Relaxed structures from a DFT study of Mg on In's site at the In core of the 30° Shockley partial in InP (F-43m)

They can include metastable forms and reference structures, such as a clean host or a free molecule. Learned potentials proposed many of the starting structures, and made any amorphous part.

The defect in the dipole's cell (In287MgP288, charge +2, net moment 1 μB), relaxed in r2SCAN:
576
Lattice="22.3452 -20.4671 0.9988 21.172 20.4671 -0.9253 0 0 16.707" pbc="T T T"
P 13.006 9.78 -0.397
P 27.511 9.785 -0.254
In 15.433 10.624 -0.276
In 29.908 10.642 -0.34
P 15.462 13.193 -0.26
P 17.896 6.387 -0.22
P 25.144 6.373 -0.183
In 20.314 7.225 -0.183
In 27.541 7.234 -0.244
P 20.284 9.782 -0.207
In 22.697 10.627 -0.202
P 22.698 13.184 -0.171
In 17.888 14.037 -0.183
In 25.104 14.036 -0.204
P 22.813 2.965 -0.09
In 17.97 3.835 -0.144
In 25.215 3.817 -0.113
P 17.956 16.602 -0.098
P 25.128 16.591 -0.125
In 20.386 17.467 -0.074
In 15.863 0.441 0.043
P 13.524 -0.48 0.142
P 20.548 -0.43 0.058
P 27.866 -0.42 0.072
In 22.955 0.412 0.055
P 18.301 -3.827 0.21
In 20.708 -2.981 0.181
In 13.551 -3.034 0.292
In 27.991 -2.951 0.264
P 30.524 -7.239 0.405
P 32.959 -3.76 0.392
In 11.177 -6.563 0.478
In 32.94 -6.35 0.498
P 11.228 -4.05 0.49
P 8.739 -7.285 0.617
In 6.347 -3.008 0.732
In 35.403 -3.019 0.801
P 6.389 -0.445 0.866
In 4.056 0.467 0.981
P 35.695 -0.446 1.138
P 42.926 -0.437 1.08
In 40.534 0.432 1.135
P 4.406 3 1.235
In 6.861 3.828 1.301
P 6.92 6.384 1.421
In 35.972 3.937 1.456
P 35.979 6.467 1.531
P 9.973 -0.638 1.628
In 33.518 0.659 1.621
In 9.36 7.195 1.622
P 11.893 2.918 1.72
P 33.559 3.149 1.679
In 31.142 7.283 1.706
P 31.137 9.825 1.731
In 11.793 10.652 1.672
In 28.808 3.847 1.848
P 14.245 6.378 1.771
P 28.758 6.401 1.842
P 16.652 9.786 1.823
In 26.307 10.631 1.842
In 14.304 3.821 1.851
P 21.525 6.376 1.913
In 16.669 7.225 1.857
In 23.934 7.224 1.903
P 23.903 9.779 1.885
In 19.073 10.628 1.878
P 19.091 13.19 1.906
P 26.304 13.185 1.871
In 21.507 14.042 1.925
P 19.187 2.975 1.966
P 26.428 2.962 1.98
In 21.598 3.821 1.986
P 21.564 16.601 2.009
In 23.977 17.468 1.988
P 24.191 -0.44 2.149
In 12.244 0.408 2.144
In 19.355 0.427 2.15
In 26.595 0.403 2.096
In 21.944 -16.614 2.23
P 31.394 -0.463 2.155
P 16.954 -0.426 2.193
P 19.527 -17.479 2.267
P 22.007 -14.058 2.323
In 24.426 -13.208 2.335
In 22.001 -6.387 2.343
P 21.936 -3.834 2.274
In 17.106 -2.978 2.303
In 24.348 -2.991 2.285
In 17.219 -13.171 2.376
P 17.207 -10.625 2.415
P 24.448 -10.649 2.371
In 19.618 -9.782 2.369
In 26.87 -9.807 2.422
P 19.588 -7.231 2.357
P 26.863 -7.245 2.395
In 14.755 -6.399 2.443
P 14.712 -3.845 2.407
P 29.256 -3.83 2.376
In 29.283 -6.394 2.473
In 9.962 -3.102 2.473
In 31.689 -2.99 2.459
P 31.725 -10.695 2.569
In 12.375 -9.81 2.556
P 12.359 -7.264 2.603
P 34.158 -7.234 2.613
In 7.533 -6.436 2.712
In 36.591 -6.419 2.819
P 7.559 -3.886 2.77
In 7.822 0.427 2.796
P 36.644 -3.844 2.895
In 39.091 -3.013 2.99
P 2.961 -0.439 3.086
In 0.574 0.436 3.135
P 39.29 -0.448 3.2
In 36.934 0.479 3.25
P 8.135 2.926 3.373
P 37.102 3.018 3.531
In 34.778 7.279 3.643
In 10.594 3.719 3.747
P 10.584 6.303 3.732
In 32.316 3.945 3.788
P 32.362 6.471 3.789
In 13.001 7.202 3.841
P 13.005 9.778 3.78
In 29.924 10.658 3.828
In 27.546 7.245 3.929
P 27.523 9.797 3.922
In 15.429 10.628 3.901
P 15.454 13.198 3.918
P 15.529 2.968 3.977
P 29.986 2.997 3.982
In 17.955 3.816 4.037
P 17.888 6.374 3.957
P 25.15 6.379 3.992
In 20.307 7.221 3.994
P 20.285 9.78 3.968
In 22.699 10.632 3.974
P 22.714 13.193 4.004
In 17.881 14.036 3.994
In 25.123 14.053 3.972
P 25.188 16.614 4.049
P 22.819 2.97 4.083
In 25.218 3.824 4.052
P 17.939 16.6 4.079
In 20.366 17.461 4.104
P 27.787 -0.452 4.24
P 20.592 -0.436 4.227
In 15.665 0.424 4.243
In 22.986 0.42 4.22
In 30.148 0.459 4.186
P 23.127 -17.475 4.316
In 25.553 -16.614 4.329
In 18.35 -16.6 4.366
P 25.626 -14.058 4.428
In 20.809 -13.195 4.417
P 23.214 -7.238 4.44
In 18.381 -6.39 4.448
P 18.323 -3.838 4.384
P 25.578 -3.841 4.394
In 20.725 -2.987 4.356
In 27.998 -3.003 4.438
P 13.224 -0.436 4.369
P 18.394 -14.047 4.456
In 28.053 -13.217 4.5
P 28.087 -10.655 4.522
P 20.817 -10.64 4.456
In 16.004 -9.791 4.515
In 23.234 -9.794 4.455
P 15.977 -7.244 4.513
In 25.633 -6.4 4.471
In 13.478 -2.985 4.473
P 13.602 -10.653 4.61
In 30.514 -9.817 4.638
P 30.522 -7.241 4.583
P 32.974 -3.787 4.598
In 11.114 -6.355 4.664
In 32.945 -6.377 4.686
P 11.059 -3.766 4.683
P 8.735 -7.259 4.791
In 6.434 -3 4.899
In 35.416 -3.018 4.988
P 6.73 -0.441 4.989
In 4.286 0.426 5.122
P 35.69 -0.442 5.325
P 42.856 -0.443 5.26
In 40.475 0.438 5.316
P 4.443 2.979 5.4
In 6.885 3.811 5.458
P 6.931 6.374 5.584
In 35.979 3.935 5.652
P 35.976 6.466 5.726
In 9.364 7.194 5.791
In 33.526 0.668 5.855
P 11.843 2.884 5.927
P 33.558 3.153 5.879
In 31.139 7.288 5.891
P 31.134 9.828 5.903
In 11.795 10.648 5.853
In 14.276 3.79 6.039
P 14.231 6.355 5.951
P 28.756 6.401 6.016
In 16.657 7.212 6.031
P 16.649 9.776 5.995
In 26.305 10.626 6.016
P 19.193 2.975 6.139
In 28.785 3.853 6.074
P 21.526 6.376 6.088
In 23.934 7.222 6.078
P 23.901 9.777 6.06
In 19.07 10.623 6.052
P 19.092 13.186 6.077
P 26.297 13.178 6.052
In 21.509 14.041 6.096
In 23.983 17.477 6.144
P 26.413 2.965 6.158
In 21.602 3.821 6.16
P 21.57 16.602 6.172
P 16.974 -0.436 6.29
P 24.178 -0.444 6.331
P 31.367 -0.447 6.332
In 19.369 0.425 6.285
In 26.57 0.415 6.312
P 19.512 -17.477 6.446
In 21.931 -16.61 6.409
P 22 -14.055 6.5
In 24.418 -13.2 6.513
P 24.444 -10.643 6.547
P 19.585 -7.231 6.542
In 21.999 -6.39 6.525
P 14.712 -3.855 6.533
P 21.934 -3.836 6.459
In 17.105 -2.986 6.458
In 24.346 -2.996 6.468
In 17.218 -13.171 6.559
P 17.205 -10.625 6.602
In 19.617 -9.783 6.55
In 26.867 -9.806 6.602
P 26.86 -7.244 6.573
In 14.76 -6.407 6.599
P 29.245 -3.838 6.564
In 31.671 -3.008 6.636
In 12.107 0.4 6.564
P 31.727 -10.696 6.744
In 12.374 -9.816 6.69
P 12.361 -7.273 6.69
In 29.283 -6.407 6.655
P 34.162 -7.24 6.8
In 7.527 -6.451 6.899
In 9.927 -3.101 6.912
In 36.591 -6.413 7.002
P 7.528 -3.906 6.99
P 36.64 -3.836 7.089
In 39.088 -3.01 7.173
P 2.99 -0.427 7.173
In 0.596 0.437 7.249
In 7.68 0.444 7.222
P 39.269 -0.446 7.396
In 36.905 0.476 7.481
P 8.091 2.962 7.575
P 9.932 -0.629 7.737
P 37.098 3.016 7.725
In 34.767 7.309 7.831
In 10.562 3.737 7.944
P 10.575 6.316 7.912
In 32.321 3.948 7.999
P 32.357 6.48 7.97
In 12.998 7.203 8.018
P 13.008 9.777 7.958
In 29.908 10.64 8.004
P 15.558 2.973 8.15
P 17.895 6.387 8.132
In 27.539 7.231 8.113
P 20.283 9.782 8.145
P 27.512 9.781 8.098
In 15.433 10.624 8.075
P 15.464 13.193 8.088
In 25.103 14.037 8.148
P 29.986 3.005 8.173
In 17.971 3.834 8.209
In 25.209 3.819 8.246
P 25.142 6.373 8.17
In 20.313 7.226 8.17
In 22.696 10.627 8.151
P 22.698 13.184 8.181
In 17.891 14.035 8.167
P 17.962 16.599 8.247
P 25.128 16.591 8.226
P 22.811 2.965 8.263
In 20.389 17.467 8.275
P 27.777 -0.451 8.421
P 20.55 -0.43 8.408
In 15.863 0.44 8.396
In 22.956 0.414 8.405
In 30.134 0.471 8.39
P 23.137 -17.476 8.48
In 25.564 -16.616 8.487
In 20.709 -2.982 8.534
P 13.524 -0.48 8.495
In 18.344 -16.602 8.551
P 25.63 -14.06 8.593
P 18.394 -14.05 8.636
In 20.808 -13.197 8.597
P 20.819 -10.643 8.634
In 23.235 -9.796 8.636
P 23.215 -7.24 8.618
In 18.369 -6.382 8.627
P 18.301 -3.828 8.562
P 25.575 -3.844 8.574
In 13.551 -3.034 8.645
In 27.99 -3.002 8.629
In 28.061 -13.229 8.667
P 28.089 -10.663 8.696
In 15.99 -9.78 8.695
P 15.959 -7.229 8.695
In 25.633 -6.401 8.651
P 13.576 -10.612 8.79
In 30.515 -9.821 8.816
P 30.523 -7.244 8.763
In 11.176 -6.564 8.831
P 11.227 -4.051 8.843
P 32.97 -3.771 8.774
In 32.943 -6.365 8.863
P 8.739 -7.288 8.966
In 6.347 -3.008 9.084
In 35.413 -2.972 9.177
P 6.389 -0.446 9.217
In 4.056 0.467 9.331
P 42.935 -0.438 9.419
P 35.625 -0.407 9.536
In 40.545 0.432 9.468
P 4.406 3 9.587
In 6.861 3.828 9.654
In 35.954 3.927 9.842
P 6.921 6.384 9.774
P 35.977 6.462 9.895
P 9.973 -0.638 9.981
In 9.36 7.194 9.976
In 11.795 10.648 10.029
P 11.893 2.918 10.073
P 33.542 3.161 10.073
P 14.246 6.377 10.125
In 31.133 7.305 10.069
P 31.131 9.842 10.083
In 14.305 3.82 10.205
P 28.757 6.398 10.196
In 16.669 7.224 10.21
P 16.653 9.784 10.174
P 23.903 9.779 10.237
In 19.074 10.628 10.232
In 26.307 10.633 10.194
P 26.303 13.186 10.223
P 19.187 2.975 10.319
P 26.419 2.967 10.341
In 21.598 3.821 10.342
In 28.799 3.846 10.287
P 21.525 6.376 10.266
In 23.933 7.223 10.26
P 19.092 13.189 10.258
In 21.508 14.042 10.278
In 23.978 17.468 10.34
P 21.564 16.601 10.36
P 16.956 -0.425 10.546
P 24.181 -0.443 10.501
P 31.3 -0.449 10.498
In 12.244 0.407 10.498
In 19.358 0.427 10.503
In 26.572 0.417 10.504
In 33.535 0.682 10.503
P 19.528 -17.48 10.617
In 21.943 -16.614 10.58
P 21.932 -3.835 10.628
In 24.344 -2.995 10.649
P 22.007 -14.059 10.675
In 17.215 -13.172 10.735
In 24.426 -13.209 10.688
P 24.446 -10.651 10.725
In 19.617 -9.783 10.724
P 19.587 -7.231 10.711
In 21.999 -6.389 10.699
P 29.236 -3.842 10.746
In 17.107 -2.977 10.656
P 17.206 -10.626 10.77
In 26.867 -9.81 10.776
P 26.857 -7.249 10.751
In 14.755 -6.397 10.797
In 29.278 -6.408 10.833
P 14.712 -3.843 10.76
In 9.962 -3.102 10.825
In 31.656 -2.989 10.808
P 31.726 -10.696 10.925
In 12.374 -9.805 10.913
P 12.358 -7.261 10.956
P 34.164 -7.239 10.972
In 7.533 -6.438 11.063
P 7.558 -3.887 11.122
In 7.819 0.426 11.15
In 36.597 -6.421 11.168
P 36.661 -3.851 11.242
In 39.109 -3.019 11.341
P 2.964 -0.439 11.436
P 39.359 -0.462 11.543
In 0.578 0.437 11.481
In 37.001 0.424 11.595
P 8.134 2.925 11.727
P 37.115 2.984 11.885
In 34.775 7.29 12.003
In 10.593 3.717 12.101
P 10.584 6.302 12.087
P 13.006 9.776 12.136
In 32.334 4.005 12.176
P 32.349 6.523 12.152
In 13.001 7.2 12.195
In 29.921 10.665 12.185
P 15.529 2.968 12.331
P 17.889 6.374 12.311
P 25.15 6.378 12.346
In 20.307 7.221 12.349
In 27.544 7.25 12.286
P 20.285 9.781 12.322
P 27.521 9.802 12.273
In 15.431 10.624 12.253
In 22.699 10.633 12.328
P 15.458 13.192 12.267
In 17.884 14.031 12.349
In 25.123 14.053 12.325
P 22.818 2.97 12.439
P 30.014 2.986 12.362
In 17.955 3.816 12.391
In 25.217 3.822 12.43
P 22.713 13.193 12.358
P 17.947 16.594 12.434
P 25.187 16.615 12.403
In 20.371 17.459 12.458
P 20.593 -0.435 12.581
P 27.755 -0.449 12.622
In 15.667 0.424 12.596
In 22.987 0.42 12.585
In 30.126 0.424 12.622
P 23.129 -17.475 12.666
In 18.344 -16.606 12.718
In 25.554 -16.614 12.681
P 18.323 -3.836 12.738
In 20.725 -2.986 12.713
P 13.225 -0.435 12.723
P 18.398 -14.052 12.808
P 25.628 -14.058 12.781
In 20.81 -13.197 12.77
P 20.817 -10.641 12.81
In 23.234 -9.795 12.81
P 23.212 -7.239 12.794
In 18.383 -6.387 12.803
In 25.63 -6.401 12.83
P 25.571 -3.844 12.754
In 13.478 -2.984 12.827
In 27.987 -2.997 12.814
In 28.054 -13.216 12.854
P 28.089 -10.653 12.875
In 16.006 -9.786 12.87
P 15.979 -7.239 12.867
P 30.527 -7.236 12.939
P 32.982 -3.766 12.934
P 13.604 -10.643 12.965
In 30.516 -9.812 12.993
In 11.114 -6.352 13.018
In 32.947 -6.355 13.033
P 11.059 -3.763 13.036
P 8.733 -7.253 13.145
In 6.433 -3.002 13.253
In 35.44 -3.012 13.33
P 6.727 -0.441 13.343
In 4.282 0.426 13.477
P 42.883 -0.447 13.615
P 35.808 -0.469 13.684
In 40.508 0.436 13.67
In 33.562 0.653 13.674
P 4.442 2.979 13.754
In 6.883 3.811 13.812
P 6.931 6.374 13.937
In 35.967 3.928 13.984
P 35.986 6.463 14.072
In 9.364 7.195 14.144
P 33.575 3.127 14.209
In 11.794 10.653 14.203
P 11.843 2.884 14.281
P 14.232 6.355 14.306
In 31.129 7.31 14.259
P 31.131 9.847 14.264
In 14.276 3.79 14.393
P 21.527 6.376 14.442
P 28.752 6.409 14.366
In 16.658 7.212 14.386
In 23.936 7.222 14.433
P 16.649 9.776 14.351
P 23.901 9.777 14.414
In 19.071 10.623 14.408
In 26.306 10.627 14.371
P 19.092 13.186 14.435
P 26.297 13.179 14.406
P 19.193 2.976 14.493
P 26.426 2.961 14.517
In 21.603 3.821 14.517
In 28.807 3.856 14.452
In 21.509 14.041 14.451
P 21.569 16.602 14.531
In 23.982 17.477 14.5
P 16.974 -0.434 14.644
In 19.369 0.426 14.64
P 24.179 -0.44 14.692
P 31.495 -0.358 14.678
In 26.581 0.404 14.731
P 19.521 -17.477 14.795
In 21.936 -16.609 14.761
P 21.934 -3.835 14.814
In 17.106 -2.985 14.812
In 24.345 -2.99 14.831
P 22.005 -14.054 14.853
In 17.221 -13.171 14.909
In 24.422 -13.197 14.866
P 24.448 -10.64 14.901
In 19.619 -9.782 14.904
P 19.587 -7.23 14.895
P 26.869 -7.237 14.927
In 21.999 -6.388 14.88
P 14.713 -3.852 14.886
P 29.263 -3.814 14.919
In 31.676 -2.901 14.943
In 12.107 0.401 14.918
P 17.208 -10.624 14.954
In 12.375 -9.809 15.044
In 26.871 -9.799 14.955
P 12.361 -7.266 15.044
In 14.761 -6.403 14.953
In 29.29 -6.38 15.006
P 31.727 -10.695 15.098
P 34.161 -7.235 15.147
In 7.527 -6.451 15.256
P 7.528 -3.905 15.345
In 9.927 -3.101 15.266
In 36.594 -6.424 15.351
P 36.653 -3.853 15.431
In 39.095 -3.011 15.526
P 2.99 -0.428 15.533
In 0.596 0.437 15.614
In 7.679 0.443 15.577
P 39.313 -0.45 15.75
In 36.955 0.478 15.8
P 8.09 2.961 15.929
P 9.931 -0.629 16.091
P 37.111 3.017 16.059
In 34.769 7.311 16.168
In 10.562 3.738 16.297
In 32.296 3.932 16.293
P 10.575 6.317 16.265
P 32.369 6.471 16.314
In 12.997 7.205 16.371
P 15.558 2.974 16.504
P 29.998 2.958 16.502
Mg 30.209 0.457 16.721
P 23.136 -17.476 16.836
In 25.564 -16.615 16.842
In 18.352 -16.601 16.899
P 25.631 -14.059 16.947
In 20.812 -13.196 16.949
P 25.586 -3.843 16.927
P 18.4 -14.049 16.986
In 28.061 -13.227 17.021
P 28.09 -10.661 17.049
P 20.822 -10.641 16.987
In 15.992 -9.779 17.046
In 23.237 -9.794 16.988
P 15.96 -7.228 17.048
P 23.219 -7.24 16.971
In 18.369 -6.381 16.98
In 25.636 -6.396 17.003
P 13.579 -10.611 17.14
In 30.515 -9.815 17.167
